Computed values

Formula; Space group; Theory; Result
Hf2W3Al; #166; r2SCAN; "density 14.54 g/cm³; cohesive energy 6.86 eV/atom; states at Fermi level 0.955 per eV per atom"
La2YSe3Cl3; P-62m; PBE; "density 5.37 g/cm³; cohesive energy 4.90 eV/atom"